{"formula": "LaMn3AlN4", "sg": "P21/c", "xc": "DFT (r2SCAN)", "volume [Å³ per atom]": 12.8}
{"formula": "Co6Pt2C", "sg": "Fm-3m", "xc": "DFT (r2SCAN)", "largest atomic moment [μB]": 1.66, "magnetisation [T]": 1.18, "size of the spin polarisation at Fermi level [%]": 54, "lead of parallel spins over the best other order [meV per magnetic atom]": 42}
{"formula": "Ti2Mn2FeAl", "sg": "Cmcm", "xc": "DFT (r2SCAN)", "shear modulus [GPa]": 65, "Young's modulus [GPa]": 160}
{"formula": "RuSe2", "sg": "Pa-3", "xc": "r2SCAN+rVV10", "density [g/cm³]": 8.16, "energy above competing phases [meV/atom]": -204, "cohesive energy [eV/atom]": 4.58, "measured": "density = 8.25 g/cm³ (pyrite), cohesive energy = 4.59 eV per atom (heats of formation)"}